## Ag2BiO3 (Pnn2)
HSE06, with r²SCAN's spin-orbit correction results
calculated band gap energy E_g of the photodiode material: 1.53 eV

## skutterudite Ir2Sn3Te3
HSE06, with r²SCAN's spin-orbit correction results
calculated band gap energy E_g of the photodiode material: 1.10 eV

## SrSCl (Cmce, #64), wavelength: 160, thickness: 2000, diameter: 50, bias: 3, gap: HSE06, bands: semilocal
HSE06, with r²SCAN's spin-orbit correction results
calculated band gap energy E_g of the photodiode material: 3.02 eV

## SnCu2Tl2Te4 (Fmm2, #42)
HSE06, with r²SCAN's spin-orbit correction results
calculated band gap energy E_g of the photodiode material: 0.84 eV

## In2ZnTeSe3 (P2/m, #10)
HSE06, with r²SCAN's spin-orbit correction results
calculated band gap energy E_g of the photodiode material: 1.30 eV

## LuYO4 (Cm, #8)
HSE06, with r²SCAN's spin-orbit correction results
calculated band gap energy E_g of the photodiode material: 5.80 eV

## α-B2O3 (P3121)
HSE06, without spin-orbit coupling results
calculated band gap energy E_g of the photodiode material: 8.46 eV

## MgK2GeTe4 (I-42m, #121)
HSE06, with r²SCAN's spin-orbit correction results
calculated band gap energy E_g of the photodiode material: 1.36 eV